Computed values

| crystal | space group | case | theory | remark | result |
|---|---|---|---|---|---|
| hydroxylated (101) face of α-cristobalite SiO$_2$ with 4.9 OH nm⁻² present as single silanols | - | band of the bend of CH bonded to two C and Hf (mixed with the C-C stretch of CH bonded to two C and Hf; the 4th highest in wavenumber of 6 such; 2 modes per cell) at the reacting site after the step O-Hf(C5H5)(NMe2)2* → O-HfH(C5H5)(NMe2)* + MeN=CH2 (earlier: HfCp(NMe2)3 binds at O-H and loses NMe2 as HNMe2), 1.6 nm² cell | rev-vdW-DF2 | such values missed their lab check in r2SCAN+rVV10; the product may have lower forms | harmonic wavenumber (intensity-weighted mean) 1002 cm-1 |
| single N-for-O substitution in an amorphous oxide with cation composition In:Ga:Zn = 3:1:1 | - | Fermi level at the conduction band minimum, against ½N2 and ½O2 | HISS | a learned potential made the glass; not checked against measurements, and a related check on crystals missed | standard deviation over sites of the formation energy (charge +1) 0.53 eV; standard deviation over sites of the formation energy (charge -1) 0.26 eV |
| Si$_2$N$_2$O with an amorphous structure | - | reaction Si-N + H2 → Si-H + H-N of one molecule with one Si-N bond, at one 1.69 Å bond picked as typical, with the attacked Si bonded to 1 O and 3 N, and the leaving N to 3 Si at angles of 90° and 156° to the bond | transition-state theory on r2SCAN+rVV10 | not checked against measurements; a learned potential made the glass; the attacked bond doesn't fully break; no tunnelling or back reaction | log10 of the prefactor in s⁻¹ (including the zero-point term, 900 °C) 12.2 |
| PtAl$_2$(111) surface | Fm$\bar{3}$m, cubic | fluorite-type structure, 17.0 Å slab, relaxed in the 1×1 cell, cut between atomic planes 1.70 Å apart, with Al outermost on both sides, for the Pt atom 0.62 Å below the outermost atom | r2SCAN meta-GGA | - | outward displacement from the bulk site -0.03 Å; lateral displacement from the bulk site 0.00 Å; Bader charge -3.67 e; shortest Pt-Al distance 2.486 Å |
| a free-standing (001) film of 8 cation layers cut from monoclinic (P21/c) Hf0.5Zr0.5O2 | - | Hf and Zr in alternate planes, with 2 H2O taken up on each face per 27 Å² cell | LDA on r2SCAN+rVV10 geometries | not checked against measurements | energy relative to the bulk monoclinic (P21/c) phase and free H2O at 0 K -82.6 meV per cation; energy of the crystal that it was cut from relative to the bulk monoclinic (P21/c) phase 0.3 meV per cation |
| Ge-substituted Si (Fd-3m, dopant site fraction 3.12%, dopant density 1.5×10²¹ cm⁻³) | - | periodic array of neutral dopants, at the undoped r2SCAN lattice | r2SCAN meta-GGA | - | mean linear lattice strain if the cell were freed 0.118 %; linear lattice strain per dopant density 0.76 Å³ |
| B20 CoSi | P213 | Ge on Co's site | r2SCAN meta-GGA | not checked against measurements | relaxation volume 8.4 Å³; slope of the formation energy with tensile biaxial strain in the (001) plane -160 meV/%; slope of the formation energy with tensile strain under uniaxial stress along [100] -58 meV/% |
| amorphous InZnO_x (In/Zn = 1/3) | - | Zn atom (bonded to 4 O; 3.15 Å from the defect) at interstitial H (charge -1; as H on metal; nearest metals Zn at 1.7 Å, Zn at 1.7 Å, Zn at 2.6 Å, In at 3.0 Å and Zn at 3.1 Å) | HSE06 on r2SCAN geometries | such values missed their lab check; a learned potential made the glass; usually not the lowest form at this charge; includes a lasting rearrangement of the glass | quadrupole coupling C_Q of ⁶⁷Zn -15.6 MHz |
| clean ruthenium (0001) surface | - | trimethylamine adsorbed, 1.01 nm² cell | RPBE//r2SCAN+rVV10 | not checked against measurements | molecular adsorption energy (negative if bound) -0.04 eV |
| O vacancy decorated with 2 H atoms near the amorphous HfO$_2$/amorphous InGa$_3$Zn$_2$O$_8$ interface | - | 1.0 Å into the amorphous HfO2 from interface 1 | HSE06 hybrid DFT | one site in one model; the passivant doesn't stay bonded at the defect | net spin moment (charge state +3) 1 μB; largest Hirshfeld spin of one atom, on Hf (charge state +3) 0.41 μB |
| hydrogen interstitial in low-density a-InGaZnO$_4$ with a density of 5.24 g cm⁻³ | - | - | r2SCAN meta-GGA | a learned potential made the glass; not checked against measurements | standard deviation over sites of the lowest single-hop barrier (charge +1, the proton moves to another O) 0.31 eV |
| detachment of the C(CH$_2$)CHCHCHCH ring from Ir(cyclo[C(CH$_2$)CHCHCHCH])* on Ir(211), with both the ring and Ir remaining adsorbed | - | - | harmonic transition-state theory on r2SCAN+rVV10//rev-vdW-DF2 | the same calculation in rev-vdW-DF2 missed its lab check on barriers | log10 of the forward rate constant in s⁻¹ (200 °C) 1.6; log10 of the forward rate constant in s⁻¹ (300 °C) 3.6; log10 of the forward rate constant in s⁻¹ (400 °C) 5.0; log10 of the backward rate constant in s⁻¹ (300 °C, per site at unit coverages) 7.4 |
| amorphous In-Ga-Zn oxide (In:Ga:Zn = 2:2:1) | - | In atom (bonded to 4 O at 2.03 to 2.08 Å), defect-free, quenched sample 6 | HSE06 on r2SCAN geometries | such values missed their lab check, which had only other elements; a learned potential made the glass | quadrupole coupling C_Q of ¹¹⁵In -240 MHz |
| the third intermediate in the aqueous cleavage of the Si-N bond of Si(NH2)2(OH)-NHSiH3 (a cluster model of silicon nitride) by water (helped by NH3) | - | 3 further explicit waters, etchant at 1 mol/L, associative path; at this point: adduct | ωB97M-V/SMD//B3LYP-D4 | - | Si-N Wiberg bond order (bond to the leaving group) 0.41; intrinsic atomic orbital charge on the central Si 1.77 e; intrinsic atomic orbital charge on the leaving N -0.96 e |
| TiN(111), with a full layer of NH in the places of the next N | - | reaction N-H* + MoO2Cl2 → N-MoOCl2(OH)*, 0.93 nm² cell, gas at 10 Pa | transition-state theory on r2SCAN+rVV10 | this method missed its lab check on sticking probabilities; crowded by its periodic images; the adsorbed molecule is an ion | Arrhenius activation energy of the reaction from the adsorbed state (250 °C) 0.64 eV; log10 of the prefactor of the reaction from the adsorbed state in s⁻¹ (250 °C) 12.0; log10 of the rate constant of the reaction from the adsorbed state in s⁻¹ (250 °C) 5.8; log10 of the forward rate per site in s⁻¹, ignoring the reverse reaction (250 °C) 3.8 |
| gas-phase reaction TiCl4(PMe3) → TiCl4 + PMe3 | - | - | r2SCAN-D4//PBE0-D3(BJ) | not checked against measurements | bond dissociation enthalpy at 298 K 79.0 kJ/mol |